{"formula": "Cs4Rb2Se3", "sg": "P4_2/mnm", "xc": "GGA-PBE", "crystal density [g cm⁻³]": 2.93, "formation energy with respect to competing phases [meV/atom]": 88, "cohesive energy (E_coh) [eV atom⁻¹]": 2.35}
{"formula": "h-HfRuP", "xc": "r²SCAN", "mean atomic volume [A^3/atom]": 14.9}